Simulation summary

When Sb2Te2Se (P21/m) is calculated with DFT-r2SCAN, the mean first-shell distance at the Sb site is 3.177 Å.